Simulation summary

As substituting for Si at the (211) twin boundary in C11b WSi₂, one solute per 0.85 nm² of boundary area | DFT-PBEsol (remark: not checked against measurements) | lowest segregation energy, referenced to a substitutional site in bulk WSi₂ (negative values favour segregation): -0.65 eV